Simulation summary

We ran r²SCAN+rVV10 on Cu₂HgSe₃SnTe in Cm (T/K = 300) and found that its 50% thermal conductivity accumulation frequency at 100 nm grain size is 39 cm-1 and its 90% thermal conductivity accumulation frequency at 100 nm grain size is 91 cm-1.

We ran DFT-r2SCAN on copper tungstate in P-1 (T/K = 600) and found that its 50% thermal conductivity accumulation frequency at 100 nm grain size is 53 cm-1 and its 90% thermal conductivity accumulation frequency at 100 nm grain size is 281 cm-1.

We ran DFT-r2SCAN on CrSbSe in P213 (at 600 K) and found that its 50% thermal conductivity accumulation frequency at 100 nm grain size is 62 cm-1 and its 90% thermal conductivity accumulation frequency at 100 nm grain size is 95 cm-1.

When BeGeP₂ in I-42d (T/K = 300) is calculated with DFT-r2SCAN, the 50% thermal conductivity accumulation frequency at 100 nm grain size is 110 cm-1 and the 90% thermal conductivity accumulation frequency at 100 nm grain size is 282 cm-1.

We ran DFT-r2SCAN on alpha-Na2PtO3 in C2/c (at 300 K) and found that its 50% thermal conductivity accumulation frequency at 100 nm grain size is 93 cm-1 and its 90% thermal conductivity accumulation frequency at 100 nm grain size is 197 cm-1.

When I₆O₁₈Rb₂Sn in R-3 (T/K = 600) is calculated with DFT-r2SCAN, the 50% thermal conductivity accumulation frequency at 100 nm grain size is 37 cm-1 and the 90% thermal conductivity accumulation frequency at 100 nm grain size is 208 cm-1.

When hexagonal promethium oxide (T/K = 300) is calculated with DFT-r2SCAN, the 50% thermal conductivity accumulation frequency at 100 nm grain size is 92 cm-1 and the 90% thermal conductivity accumulation frequency at 100 nm grain size is 345 cm-1.

We ran DFT-r2SCAN on IS₈Si₂Tb₃ in C2/c (T/K = 600) and found that its 50% thermal conductivity accumulation frequency at 100 nm grain size is 36 cm-1 and its 90% thermal conductivity accumulation frequency at 100 nm grain size is 222 cm-1.

We ran DFT-r2SCAN on BaO₆TeTi in P-31c (T/K = 300) and found that its 50% thermal conductivity accumulation frequency at 100 nm grain size is 69 cm-1 and its 90% thermal conductivity accumulation frequency at 100 nm grain size is 235 cm-1.

We ran r²SCAN+rVV10 on GeRb₂Se₄Zn in I-42m (T/K = 600) and found that its 50% thermal conductivity accumulation frequency at 100 nm grain size is 45 cm-1 and its 90% thermal conductivity accumulation frequency at 100 nm grain size is 122 cm-1.

When CoFS in P2/m (T/K = 300) is calculated with DFT-r2SCAN, the 50% thermal conductivity accumulation frequency at 100 nm grain size is 114 cm-1 and the 90% thermal conductivity accumulation frequency at 100 nm grain size is 231 cm-1.

When Cs₃Se₆Sr₂U in C2/m (T/K = 300) is calculated with r²SCAN+rVV10, the 50% thermal conductivity accumulation frequency at 100 nm grain size is 35 cm-1 and the 90% thermal conductivity accumulation frequency at 100 nm grain size is 94 cm-1.